{"formula": "Langmuir–Hinshelwood step cyclo[C(C(C)(CH3))CHCHC(CH2)CHCH](a) + O(a) → cyclo[C(C(C)(CH3))CHCC(CH2)CHCH](a) + OH(a) over Ru(0001)", "xc": "harmonic transition-state theory on rev-vdW-DF2", "remark": "this method missed its lab check on barriers", "log10 of the forward rate constant in s⁻¹ (200 °C, per site at unit coverages)": -4.3, "log10 of the forward rate constant in s⁻¹ (300 °C, per site at unit coverages)": -1.2, "log10 of the forward rate constant in s⁻¹ (400 °C, per site at unit coverages)": 1.0, "log10 of the backward rate constant in s⁻¹ (300 °C, per site at unit coverages)": 6.8}